the V-Ni-Pt compound VNiPt2 (Pmmn) was studied in DFT (r2SCAN), where its calculated band-gap energy equals 0.00 eV. Hf2TaO2N3 (Cmcm) was studied in hybrid DFT (HSE06), where its calculated band-gap energy equals 3.02 eV. magnesium nickel oxide (Mg7NiO8) (R-3m) was studied in r2SCAN+U, where its calculated band-gap energy equals 3.96 eV. Within GW (G₀W₀@r2SCAN), Nd2LuGa5O12 (I-42d) (remark: 4f levels left out) is found to have a calculated band-gap energy of 5.67 eV. Within DFT (PBEsol), the Pr-Mg-Sn compound Pr2MgSn4 (Pnma) (remark: 4f levels left out) is found to have a calculated band-gap energy of 0.00 eV. Within r2SCAN+U, Fe2O6S (I4/mcm) is found to have a calculated band-gap energy of 1.94 eV. Ti5HgB8 (R-3m) was studied in DFT (r2SCAN), where its calculated band-gap energy equals 0.00 eV. Within hybrid DFT (HSE06), BNH (Cmcm) is found to have a calculated band-gap energy of 5.26 eV. CuAsTeSe (Pnma) was studied in hybrid DFT (HSE06), where its calculated band-gap energy equals 0.48 eV. the Ni-Ga-Al compound Ni2Ga2Al (P-3m1) was studied in DFT (r2SCAN), where its calculated band-gap energy equals 0.00 eV. Within r2SCANh, copper gold niobium selenide (Cu3Au3Nb2Se8) (R3m) is found to have a calculated band-gap energy of 1.81 eV. Within hybrid DFT (HSE06), TiSiO4 (titanium orthosilicate) (Cmmm) is found to have a calculated band-gap energy of 2.76 eV.